Formula	Case	Theory	Remark	Binding energy per atom against isolated adatoms (positive if bound) [eV]	Energy to detach one atom as an isolated adatom [eV]	Energy per atom relative to the bulk metal [eV]	Binding energy per atom against free atoms (positive if bound) [eV]	Energy to split into adsorbed clusters of 3 and 2 atoms [eV]
Cu_5 on clean α-Al2O3(0001)	most stable cluster geometry obtained, surface reaction not included	rev-vdW-DF2	the same calculation in r2SCAN+rVV10 missed its lab check; the flat form isn't level	1.32	1.55	1.21	2.39	1.26